Q: What does DFT (r2SCAN) give for Sc3Zn3N (Fd-3m)?
A: The plasma energy ħω_p is 1.6 eV, the root mean square electron velocity on the Fermi surface is 0.20 ×10⁶ m/s, the ω_log is 23 meV, the Allen–Dynes root-mean-square phonon frequency ω2 is 28 meV, the electron-phonon coupling constant λ times mean square phonon energy is 210 meV² and the phonon energy at which the cumulative electron-phonon coupling λ(ω) reaches half its total is 21 meV.

Task: estimate the DFT (r2SCAN) result for NiPdSi (P-62m).
Answer: plasma energy ħω_p 3.8 eV, root mean square electron velocity on the Fermi surface 0.54 ×10⁶ m/s, electronic density of states N(EF) for both spin directions 0.23 per eV per atom, total e–ph coupling constant 0.23, electron–phonon transport coupling constant λtr 0.24 and phonon energy at which the cumulative transport electron-phonon coupling reaches half its total 14 meV

Task: estimate the DFT (r2SCAN) result for V3AlC2 (P63/mmc).
Answer: plasma frequency along the a axis 4.0 eV and c-axis plasma frequency 2.0 eV

Q: What does DFT (r2SCAN) give for SrAg2Si2 (I4/mmm)?
A: The plasma energy ħω_p is 5.4 eV, the root mean square electron velocity on the Fermi surface is 0.90 ×10⁶ m/s, the ω_log is 18 meV, the Allen–Dynes root-mean-square phonon frequency ω2 is 24 meV, the electron-phonon coupling constant λ times mean square phonon energy is 150 meV² and the phonon energy at which the cumulative electron-phonon coupling λ(ω) reaches half its total is 25 meV.

Q: What does DFT (r2SCAN) give for Ti8ON4 (P-4m2)?
A: The plasma energy ħω_p is 2.9 eV, the root mean square electron velocity on the Fermi surface is 0.25 ×10⁶ m/s, the ω_log is 24 meV, the Allen–Dynes root-mean-square phonon frequency ω2 is 34 meV, the electron-phonon coupling constant λ times mean square phonon energy is 810 meV² and the phonon energy at which the cumulative electron-phonon coupling λ(ω) reaches half its total is 25 meV.

Task: estimate the DFT (r2SCAN) result for Nb4Ni2N (Fd-3m).
Answer: plasma energy ħω_p 2.0 eV, root mean square electron velocity on the Fermi surface 0.20 ×10⁶ m/s, electronic density of states N(EF) for both spin directions 0.54 per eV per atom, total e–ph coupling constant 0.34, electron–phonon transport coupling constant λtr 0.35 and phonon energy at which the cumulative transport electron-phonon coupling reaches half its total 20 meV

Q: What does PBEsol with spin–orbit coupling give for LaNiZnSn2 (P4/nmm)?
A: The plasma energy ħω_p is 4.0 eV, the root mean square electron velocity on the Fermi surface is 0.58 ×10⁶ m/s, the electronic density of states N(EF) for both spin directions is 0.38 per eV per atom, the total e–ph coupling constant is 0.30, the electron–phonon transport coupling constant λtr is 0.29 and the phonon energy at which the cumulative transport electron-phonon coupling reaches half its total is 11 meV.

Task: estimate the PBEsol with spin–orbit coupling result for Sr2Au3ZnGe4 (P-4m2).
Answer: plasma energy ħω_p 4.4 eV, root mean square electron velocity on the Fermi surface 0.65 ×10⁶ m/s, electronic density of states N(EF) for both spin directions 0.37 per eV per atom, total e–ph coupling constant 0.59, electron–phonon transport coupling constant λtr 0.56 and phonon energy at which the cumulative transport electron-phonon coupling reaches half its total 8.7 meV

Q: What does DFT (r2SCAN) give for D022 HfAl3 (I4/mmm)?
A: The plasma frequency along the a axis is 5.2 eV and the c-axis plasma frequency is 4.7 eV.

Task: estimate the DFT (r2SCAN) result for LaPtSn (P-62m).
Answer: plasma energy ħω_p 2.1 eV, root mean square electron velocity on the Fermi surface 0.39 ×10⁶ m/s, ω_log 9.6 meV, Allen–Dynes root-mean-square phonon frequency ω2 11 meV, electron-phonon coupling constant λ times mean square phonon energy 21 meV² and phonon energy at which the cumulative electron-phonon coupling λ(ω) reaches half its total 9.3 meV

Task: estimate the DFT (r2SCAN) result for MgRh6As4 (P-6m2).
Answer: plasma frequency along the a axis 2.7 eV and c-axis plasma frequency 2.8 eV

Task: estimate the DFT (r2SCAN) result for Zr8RhPd3 (P4/mmm).
Answer: plasma energy ħω_p 4.0 eV, root mean square electron velocity on the Fermi surface 0.42 ×10⁶ m/s, electronic density of states N(EF) for both spin directions 0.68 per eV per atom, total e–ph coupling constant 0.50, electron–phonon transport coupling constant λtr 0.48 and phonon energy at which the cumulative transport electron-phonon coupling reaches half its total 10 meV

Q: What does PBEsol with spin–orbit coupling give for Ba2CuAu (Pmc21)?
A: The plasma energy ħω_p is 2.2 eV, the root mean square electron velocity on the Fermi surface is 0.31 ×10⁶ m/s, the ω_log is 7.3 meV, the Allen–Dynes root-mean-square phonon frequency ω2 is 8.5 meV, the electron-phonon coupling constant λ times mean square phonon energy is 23 meV² and the phonon energy at which the cumulative electron-phonon coupling λ(ω) reaches half its total is 7.6 meV.

Q: What does DFT-PBEsol give for Ru2MnSn (Fm-3m)?
A: The spin-resolved plasma frequency ωp (each spin) is 2.4 eV, the single-spin density of states at the Fermi energy is 0.37 per eV per atom, the electron–phonon coupling constant λ for each spin channel is 0.44 and the λtr (each spin) is 0.43.

Task: estimate the PBEsol with spin–orbit coupling result for ScRe2 (P63/mmc).
Answer: plasma energy ħω_p 3.7 eV, root mean square electron velocity on the Fermi surface 0.36 ×10⁶ m/s, ω_log 18 meV, Allen–Dynes root-mean-square phonon frequency ω2 20 meV, electron-phonon coupling constant λ times mean square phonon energy 200 meV² and phonon energy at which the cumulative electron-phonon coupling λ(ω) reaches half its total 18 meV

Q: What does DFT (r2SCAN) give for B2 RuGa?
A: The plasma energy ħω_p is 7.6 eV, the root mean square electron velocity on the Fermi surface is 0.58 ×10⁶ m/s, the electronic density of states N(EF) for both spin directions is 0.88 per eV per atom, the total e–ph coupling constant is 0.50, the electron–phonon transport coupling constant λtr is 0.57 and the phonon energy at which the cumulative transport electron-phonon coupling reaches half its total is 15 meV.

Task: estimate the DFT (r2SCAN) result for SrPd2As2 (I4/mmm).
Answer: plasma frequency along the a axis 4.4 eV and c-axis plasma frequency 5.6 eV

Q: What does PBEsol with spin–orbit coupling give for Sc3NiPt2In3 (P-62m)?
A: The plasma frequency along the a axis is 2.8 eV and the c-axis plasma frequency is 4.7 eV.

Task: estimate the DFT (r2SCAN) result for La2Zn7In (P-4m2).
Answer: plasma energy ħω_p 4.6 eV, root mean square electron velocity on the Fermi surface 0.52 ×10⁶ m/s, ω_log 9.9 meV, Allen–Dynes root-mean-square phonon frequency ω2 12 meV, electron-phonon coupling constant λ times mean square phonon energy 100 meV² and phonon energy at which the cumulative electron-phonon coupling λ(ω) reaches half its total 10 meV

Q: What does PBEsol with spin–orbit coupling give for TaW (Imma)?
A: The plasma energy ħω_p is 6.7 eV, the root mean square electron velocity on the Fermi surface is 0.65 ×10⁶ m/s, the electronic density of states N(EF) for both spin directions is 0.68 per eV per atom, the total e–ph coupling constant is 0.31, the electron–phonon transport coupling constant λtr is 0.30 and the phonon energy at which the cumulative transport electron-phonon coupling reaches half its total is 18 meV.

Task: estimate the DFT (r2SCAN) result for Zr4CO (Pnc2).
Answer: plasma frequency along the a axis 2.5 eV, ωp (E ∥ b) 1.9 eV and c-axis plasma frequency 2.1 eV

Q: What does DFT (r2SCAN) give for Cu2HfIn (Fm-3m)?
A: The plasma energy ħω_p is 5.6 eV, the root mean square electron velocity on the Fermi surface is 0.80 ×10⁶ m/s, the electronic density of states N(EF) for both spin directions is 0.30 per eV per atom, the total e–ph coupling constant is 0.30, the electron–phonon transport coupling constant λtr is 0.34 and the phonon energy at which the cumulative transport electron-phonon coupling reaches half its total is 10 meV.

Q: What does PBEsol with spin–orbit coupling give for half-Heusler MgPtSb (F-43m)?
A: The plasma energy ħω_p is 5.7 eV, the root mean square electron velocity on the Fermi surface is 0.80 ×10⁶ m/s, the ω_log is 12 meV, the Allen–Dynes root-mean-square phonon frequency ω2 is 16 meV, the electron-phonon coupling constant λ times mean square phonon energy is 89 meV² and the phonon energy at which the cumulative electron-phonon coupling λ(ω) reaches half its total is 11 meV.

Task: estimate the DFT (r2SCAN) result for Ca2Pd2Ge (Fdd2).
Answer: plasma frequency along the a axis 1.9 eV, ωp (E ∥ b) 2.3 eV and c-axis plasma frequency 0.97 eV